Calculated properties

Ge1 Si1 in Pmc2$_1$, #26 by GFN1-xTB (tight binding) -> volume 23.1 Å³/atom
Cu2Cd2N in P4/mmm, at 1.5 GPa by r2SCAN -> volume 15.3 Å³/atom
Ta2WCN2 in Pm by PET-OMat-S (machine-learned potential) -> volume 11.5 Å³/atom
SnCSi14 in P-42m by LDA -> volume 18.9 Å³/atom